Computed values

Formula	Case	Method	Remark	Result
monoclinic (P21/c) HfO2 with Mg on 9.38% of the cation sites and compensating vacancies on 4.69% of the O sites	stress-free, one quasi-random Hf29Mg3O61 cell	DFT (PBEsol)	not checked against measurements	shortest edge length of the pseudo-cubic unit cell 5.112 Å; intermediate axis length of the pseudocubic unit cell 5.129 Å; length of the longest pseudocubic cell edge 5.269 Å
splitting of a free CF2I2 molecule into neutral CFI2 and F fragments	-	PBE0-D3(BJ)//ωB97X-D3(BJ)	not checked against measurements	dissociation energy at 0 K 4.58 eV
aqueous conversion of [TiO(H2O)5]²⁺ (octahedral, singlet) to [Ti(OH)2(H2O)4]²⁺ (octahedral, singlet)	equation balanced using liquid H2O	ωB97M-V/SMD//B3LYP-D4 with 12 explicit outer waters and a learned potential's vibrations	not checked against measurements; unsure by about 10 kJ/mol	standard Gibbs free energy change at 25 °C 2.0 kJ mol⁻¹
amorphous Si3N4 film surface with NH2 and NH site densities of 4.3 and 4.3 nm⁻², respectively	reaction N-H* + Ru(PhEt)(Et-chd) → N-Ru(Et-chd)(PhEt·H)* (Ru(PhEt)(Et-chd) = (1-ethyl-1,4-cyclohexadiene)(ethylbenzene)ruthenium) at a full inhibitor layer of acetylacetone (enol) (bound by Hacac + NH2* → C5H7O2* + NH3; 3.4 per nm²), 1.16 nm² surface unit cell, gas-phase pressure of 10 Pa	transition-state theory on r²SCAN+rVV10	not checked against measurements; crowded by its periodic images; from a constrained structure, not a true saddle; its edge-sharing tetrahedra may be unusually reactive; one patch of a glass that a learned potential made; the slab has a lower form; with estimated vibrations	log10 A (s⁻¹), reaction from the adsorbed state, 250 °C 12.6; log10 of the rate constant from the adsorbed state in s⁻¹ at 250 °C -65.4